Simulation summary

Formula & Case & Theory & Remark & Principal ²⁹Si hyperfine value (smallest in size) [MHz] & Principal ²⁹Si hyperfine value (middle in size) [MHz] & Principal ²⁹Si hyperfine value (largest in size) [MHz] \\
\hline
4H-silicon carbide & Se$_{C}$, 4H polytype, charge +1, spin 1/2, on the hexagonal site of C, about Cs symmetry, nucleus: Si with 4 C at 1.88 to 1.90 Å, 2.68 Å from the atom with the most spin & hybrid DFT (HSE06) & the isotropic part lacks core polarization & -0.26 & 5.65 & 5.94 \\